Computed values

Co₂N (Pnnm, No. 58) | HISS (remark: doubtful: it relaxed to a cell whose proportions differ from the given one's by over 8%) | calculated VBM–CBM gap: 0.00 eV